DFT results

HSE06+D3 predicts that a 2D sheet of Ca2In2S5 (bilayer, 0° twist, S atop S) has a theoretical band gap of 1.9 eV.